Within r2SCAN meta-GGA, Co solute in IrSi (iridium monosilicide) [Pnma] (element-rich limits at μ_i = μ_i(pure element) or where a vacancy formation energy reaches zero, other compounds neglected) (remark: this method missed its lab check; this route is in doubt) is found to have an activation energy for Si-vacancy-mediated diffusion at equilibrium under Ir-rich conditions, referenced to the most stable site of 3.30 eV and an activation energy for Si-vacancy-mediated diffusion at equilibrium under Si-rich conditions, referenced to the most stable site of 7.69 eV.